{"formula": "pyridine adsorbed on bare Cu(110)", "case": "coverage 0.93 per nm², intact", "xc": "r2SCAN+rVV10", "shortest bond from adsorbate C to surface Cu [Å]": 2.17, "shortest bond from adsorbate N to surface Cu [Å]": 2.02, "largest change in C-C bond length on adsorption [Å]": 0.044, "largest change in C-N bond length on adsorption [Å]": 0.034}